formula, symmetry, system, method, result
SrCaCuGe2Si, "Fmmm, no. 69", -, r2SCAN+D3(BJ), electronic density of states near the Fermi level (within about 0.4 eV) 0.207 states/eV per atom
TaNi14Ga, "P4/mmm, no. 123", "neutral Ni vacancy (site 2 of 5), 32 atoms per supercell", GGA-PBEsol, electronic density of states near the Fermi level (within about 0.4 eV) 1.260 states/eV per atom; spin polarisation in the vicinity of the Fermi level -39.02 %; total spin moment per cell 9.556 μ_B; max. atomic spin moment ms 0.684 μ_B
LiUO3 (11-20) surface, "R3c, no. 161", 10.8 Å thick film, HSE06 hybrid DFT, calculated band gap 2.95 eV
MgZnRhO4, Imma, "B substituting for Zn, 1 in 4", r2SCAN meta-GGA, unit-cell parameter a 5.968 Å; unit-cell parameter b 5.833 Å; c-axis lattice parameter 8.450 Å; mean distance between the dopant and its 4 nearest neighbours 1.756 Å; lattice volume change on a per-atom basis -2.230 %
VCrFe2, F-43m, "Nb substituting for Cr, 1 in 8", GGA-PBEsol, unit-cell parameter a 5.666 Å; mean distance between the dopant and its 8 nearest neighbours 2.517 Å; lattice volume change on a per-atom basis 1.809 %
TiIn2, "Cmmm, no. 65", -, GGA-PBEsol, formation energy -0.14 eV/atom
ScNi2B2C (scandium nickel borocarbide), "I4/mmm, no. 139", "(100) surface, 8.4 Å thick film", GGA-PBEsol, electronic density of states near the Fermi level (within about 0.2 eV) 0.570 states/eV per atom
Y2Pt3PdGe4, "P-4m2, no. 115", -, r2SCAN+D3(BJ)-ATM, electronic density of states near the Fermi level (within about 0.4 eV) 0.451 states/eV per atom
ordered In0.5Al1.5BAs3, "P1, no. 1", "substitutional Ga on the Al site (site 2 of 3), site fraction 1/6", evGW@r2SCAN, calculated width of the largest electronic gap close to EF 0.552 eV; calculated E_LUMO − E_HOMO 0.552 eV
epsilon1-copper germanide (100) surface, -, 10.4 Å thick film, GGA-PBEsol, electronic density of states near the Fermi level (within about 0.2 eV) 0.350 states/eV per atom
AlNbC2, "R-3m, no. 166", -, r2SCAN meta-GGA, unit-cell parameter a 3.118 Å; c-axis lattice parameter 14.94 Å; ρ_calc 5.698 g cm⁻³; mean nearest-neighbour distance 2.183 Å; min. internuclear distance 2.176 Å
La3NiAl5, "P-62m, no. 189", -, r2SCAN meta-GGA, electronic density of states near the Fermi level (within about 0.4 eV) 0.614 states/eV per atom